DFT results

TeSeO6 (C2), sheet, 2 layers; r2SCAN+D4; calculated Eg^dir: 3.238 eV
(10-10) wurtzite CdS surface, 7.3 Å thin film; HSE06@PBE; calculated Eg^dir: 2.461 eV [measured: bulk CdS (wurtzite, P63mc): band gap 2.5 eV]